DFT results

We ran rev-vdW-DF2 on the reaction SiI3N(C(CH3)(NCH(CH3)2))(CH(CH3)2)* → SiI2N(C(CH3)(NCH(CH3)2))(CH(CH3)2)* + I* on Si-terminated CoSi2(111) (remark: this method missed its lab check; a lower, chelated state may have been missed) and found that its activation barrier from the adsorbed reactant is 0.29 eV.
When the elementary step Mo(NH$_{2}$)Br$_{4}$* → MoBr$_{4}$* + NH$_{2}$* on the Mo/N termination of β-Mo$_{2}$N(001) is calculated with RPBE//rev-vdW-DF2, the activation barrier from the adsorbed reactant is 0.93 eV.
We ran r²SCAN+rVV10//rev-vdW-DF2 on H atom transfer from adsorbed SiH$_{3}$Cl to the Si-terminated NbSi$_{2}$(10$\bar{1}$2) surface, leaving SiH$_{2}$Cl* (remark: the same calculation in rev-vdW-DF2 missed its lab check) and found that its activation barrier from the adsorbed reactant is 0.03 eV and its energy of the transition state relative to the gas-phase reactant is -1.01 eV.
We ran RPBE//rev-vdW-DF2 on the dissociation of adsorbed CH$_{2}$CH(CH)O into adsorbed CH$_{2}$CH(C)O and H on Rh(211) and found that its activation barrier from the adsorbed reactant is 0.48 eV.